First-principles data

Si(100)-(2×1):Br with one Br on each dimer atom, etch step (*Si)2(*SiBr)SiBr + H(g) → Si-H-Si, with the radical bridging the two atoms whose bond has parted (H• breaking the Si-Si dimer bond), 1.18 nm² cell by r²SCAN+rVV10 -> zero-point correction to the adsorption energy before reaction 0.03 eV